HSE06 gives Ag$_{\mathrm{C}}$ in cubic C (#227) (charge -2, spin 1/2, about Cs symmetry, nucleus: C with 3 C at 1.47 to 1.49 Å and 1 Ag at 1.90 Å, 3.05 Å from the atom with the most spin, mean of 2 alike) a ¹³C hyperfine tensor eigenvalue with the smallest absolute value of -1.70 MHz, a ¹³C hyperfine principal value A$_2$ (intermediate in magnitude) of -2.54 MHz, a largest-magnitude principal value of the ¹³C hyperfine tensor of 23.9 MHz and a core polarisation term of the ¹³C isotropic HFCC of -9.89 MHz.